bilayer with BiTeBr on top of WSi2N4 by r2SCAN+rVV10 with HSE06 band edges (remark: unreliable, as it has next to no gap; this method failed a lab check: barrier for holes) -> VBM of the bottom layer relative to the top layer 1.246 eV